Computed values

compound; space group; system; method; result
SrNa2Se2; P-3m1, trigonal; biaxial ε∥ = -1%, (11-20) plane; mTASK; hole effective mass (harmonic mean over directions) 1.828 mₑ
Zn3Ni4Fe; P4/mmm, tetragonal; -; r2SCAN-L; cell volume per atom 12 A^3/atom